First-principles data

| Formula | Space group | System | Method | Remark | Heat of formation [eV/atom] |
|---|---|---|---|---|---|
| Co3Ni4Cu3 | P3m1 | - | PET-OMat-S (machine-learned potential) | - | 0.02 |
| CdInAlO4 | R3m | - | PBE+D3 | doubtful: it includes the strain energy of another functional's geometry | -1.91 |
| GeSb2SeTe3 | R3m | sheet, 1L | PBE | doubtful: it includes the strain energy of another functional's geometry | -0.12 |
| PtCdPb | P4/nmm | - | PBE | - | -0.19 |
| zirconium monobromide | R-3m | sheet, 1L | rev-vdW-DF2 | - | -1.18 |
| Pb4Te3S | Pm-3m | - | PET-OMat-S (machine-learned potential) | - | -0.40 |
| Si2SnGe | P2_1/m | - | PBE | doubtful: it includes the strain energy of another functional's geometry | 0.11 |
| Cu2InAlO4 | P-3m1 | - | MACE-MPA-0 (machine-learned potential) | - | -1.64 |
| WGeSi | I4mm | - | PET-OMat-S (machine-learned potential) | - | -0.10 |
| GeBiSbTe4 | R3m | - | r2SCAN+rVV10 | doubtful: it includes the strain energy of another functional's geometry | -0.15 |
| Ga5AlP3Sb3 | P3m1 | - | PBEsol | doubtful: it includes the strain energy of another functional's geometry | -0.19 |
| In4TeSeS2 | Cm | - | r2SCAN+D4 | doubtful: it includes the strain energy of another functional's geometry | -0.63 |